[GGA-PBEsol] orthorhombic AuIn (Pnma), +3.6% uniaxial strain parallel to [100]: atomic volume = 21 Å3/atom
[PET-MAD-S 1.6 (machine-learned potential)] tetragonal V2Ir3Zn (P4/mmm): K_0 = 225 GPa
[RPA@r2SCAN] tetragonal Zr2CuAl (P4/mmm) (remark: doubtful: it includes the strain energy of another functional's geometry): formation energy = -0.3 eV/atom
[GFN1-xTB (tight binding)] hexagonal NbS2 (P63/mmc), under uniaxial strain of -3% in the [11-20] direction, other dimensions fixed (remark: doubtful: it relaxed to a cell whose proportions differ from the given one's by over 8%): density of states N(E) averaged over approximately E_F ± 0.4 eV = 0.889 states/eV per atom, ΔE vs. the undeformed cell = 4.889 meV per atom, stress along the uniaxial loading direction (positive for tension) = -3.947 GPa
[MACE-MPA-0 (machine-learned potential)] CaMnPH (P63mc) (remark: not the ground state): C44 = 35.40 GPa, Poisson's ratio ν_H in the Hill approximation = 0.221, longitudinal sound velocity v_l (polycrystalline) = 5.148 km s⁻¹, shear sound speed (polycrystalline) = 3.081 km s⁻¹, Debye temperature Θ_D from the average sound velocity = 396.5 K
[GW (G₀W₀@r2SCAN)] triclinic Zn3P2O8 (P-1), under uniaxial strain of -2.25% in the [010] direction, other dimensions fixed (remark: doubtful: the pseudopotential, basis or grid may have caused an error): computed min. direct gap = 6.440 eV
[B3PW91] orthorhombic SrTiO3 (Imma): median photon energy hν for optical transitions = 8.180 eV
[r²SCAN] monoclinic Cu4PtNi (Pm): atomic volume = 12 Å3/atom
[BEEF-vdW] orthorhombic La2Cu2O5 (Pbam), +2.4% biaxial strain parallel to (001): density of states N(E) averaged over approximately E_F ± 0.4 eV = 0.254 states/eV per atom
[r²SCAN] rhombohedral Ti2NbCo6Ni3 (R3m), +1% biaxial strain parallel to (11-20): computed band gap = 0.0 eV
[GW (G₀W₀@r2SCAN)] tetragonal ordered CaHf0.5Ti0.5O3 (I4/m), pressurized to 6 GPa: computed min. direct gap = 4.990 eV
[GGA-PBEsol] Zr3Ti3Sn2 (P-6m2): atomic volume = 19 Å3/atom
[DFT-LDA] monoclinic Mo2ZrSnS8 (P2/m): computed band gap = 0.0 eV
[TASK] Ga2Al2NP3 (Cm), +2% biaxial strain in the (100) plane: harmonic mean of the directional hole effective masses = 0.305 m_e
[MACE-MPA-0 (machine-learned potential)] trigonal FeCu3C6N6 (P-31m): C44 = 9.92 GPa, Poisson's ratio ν_H in the Hill approximation = 0.399, longitudinal sound velocity v_l (polycrystalline) = 4.886 km s⁻¹, shear sound speed (polycrystalline) = 2.001 km s⁻¹, Debye temperature Θ_D from the average sound velocity = 273.4 K
[r²SCAN] Cs4Li3AgTi2Te8 (C2), +2% biaxial strain in the (001) plane, other dimensions held: CBM effective mass = 2.05 m_e